First-principles data

At the PET-OMAD-S (machine-learned potential) level, PbCdSe2 (P3m1, trigonal) shows an elastic constant C11 of 47.31 GPa, an elastic constant C12 of 28.99 GPa, an elastic constant C13 of 30.68 GPa, an elastic constant C33 of 60.24 GPa and an elastic constant C44 of -15.82 GPa.

According to PBE, CaHgAs (P6_3/mmc, hexagonal) (remark: doubtful: the cell is unstable against strain in DFT) has an elastic constant C11 of 61.28 GPa, an elastic constant C12 of 123.0 GPa, an elastic constant C13 of 25.68 GPa, an elastic constant C33 of 57.68 GPa and an elastic constant C44 of 25.54 GPa.

According to EAM (force field), Ti2TaCu3 (P3m1, trigonal) has an elastic constant C11 of 94.54 GPa, an elastic constant C12 of 144.1 GPa, an elastic constant C13 of 54.29 GPa, an elastic constant C33 of 174.9 GPa and an elastic constant C44 of 26.59 GPa.

According to PBEsol, body-centered cubic Ru (remark: doubtful: the cell is unstable against strain in DFT) has an elastic constant C11 of 61.03 GPa, an elastic constant C12 of 436.9 GPa and an elastic constant C44 of 197.6 GPa.

According to PET-MAD-S 1.6 (machine-learned potential), Sn4Si3C (P3m1, trigonal) has an elastic constant C11 of 26.65 GPa, an elastic constant C12 of 91.01 GPa, an elastic constant C13 of 40.58 GPa, an elastic constant C33 of 139.0 GPa and an elastic constant C44 of 23.55 GPa.

At the SevenNet-l3i5 (machine-learned potential) level, MgAgZnSb (F-43m, cubic) shows an elastic constant C11 of 41.81 GPa, an elastic constant C12 of 60.00 GPa and an elastic constant C44 of -14.59 GPa.

According to MACE-MPA-0 (machine-learned potential), GePdO2 (P4/mmm) has an elastic constant C11 of 333.4 GPa, an elastic constant C12 of 172.4 GPa, an elastic constant C13 of 59.40 GPa, an elastic constant C33 of 124.5 GPa and an elastic constant C44 of -7.85 GPa.

At the LDA level, LiBiO2 (P4mm) (remark: doubtful: the cell is unstable against strain in DFT) shows an elastic constant C11 of 136.0 GPa, an elastic constant C12 of 147.4 GPa, an elastic constant C13 of 14.43 GPa, an elastic constant C33 of 80.52 GPa and an elastic constant C44 of 10.16 GPa.

According to PET-MAD-S 1.6 (machine-learned potential), AuAlTe2 (R-3m, rhombohedral) has an elastic constant C11 of 103.0 GPa, an elastic constant C12 of 55.41 GPa, an elastic constant C13 of 52.83 GPa, an elastic constant C33 of 95.65 GPa and an elastic constant C44 of -60.83 GPa.

According to PBEsol, β-Ti (remark: doubtful: the cell is unstable against strain in DFT) has an elastic constant C11 of 99.75 GPa, an elastic constant C12 of 119.3 GPa and an elastic constant C44 of 40.06 GPa.

At the PBE level, pyrite-type PdS2 (remark: doubtful: the cell is unstable against strain in DFT) shows an elastic constant C11 of 82.51 GPa, an elastic constant C12 of 98.78 GPa and an elastic constant C44 of 32.39 GPa.

According to PET-OMat-S (machine-learned potential), Fe2CoNi (R3m, rhombohedral) has an elastic constant C11 of 221.2 GPa, an elastic constant C12 of 129.9 GPa, an elastic constant C13 of 65.06 GPa, an elastic constant C33 of 235.4 GPa and an elastic constant C44 of -29.15 GPa.

At the PET-OMat-S (machine-learned potential) level, PtCoPd6 (R-3m, rhombohedral) shows an elastic constant C11 of 254.7 GPa, an elastic constant C12 of 145.4 GPa, an elastic constant C13 of 99.93 GPa, an elastic constant C33 of 300.4 GPa and an elastic constant C44 of 12.43 GPa.

At the PET-OMat-S (machine-learned potential) level, Mg4As2Te (P-6m2, hexagonal) (on the lattice of Mg4As2Se) shows an elastic constant C11 of 80.09 GPa, an elastic constant C12 of 60.33 GPa, an elastic constant C13 of 20.17 GPa, an elastic constant C33 of 80.15 GPa and an elastic constant C44 of -2.28 GPa.

According to PBE, Pt (remark: doubtful) has an elastic constant C11 of 312.9 GPa. In experiments on Pt (Fm-3m), the C11 is 346.7 GPa (fcc, 298 K).

According to SevenNet-l3i5 (machine-learned potential), AuCu2Co (F-43m, cubic) has an elastic constant C11 of 155.2 GPa, an elastic constant C12 of 182.3 GPa and an elastic constant C44 of 67.71 GPa.